First-principles data

oxygen vacancy in amorphous In–Zn–O (In:Zn = 5:1), number of atoms: 174, sample index: 7, Fermi level: CBM, reference: ½O$_2$ by DD-PBE0 (remark: a learned potential made the glass; not checked against measurements) → formation energy at the most stable site in charge state 0 2.57 eV
amorphous InGaZnO$_4$ with an O vacancy, quenched at a rate of 3 K/ps, mean over samples, Fermi level at the conduction band minimum, against ½O$_2$ by HSE06 (relaxed in HSE06) (remark: a learned potential made the glass; not checked against measurements) → formation energy at the most stable site in charge state +2 2.24 eV, formation energy at the most stable site in charge state 0 2.60 eV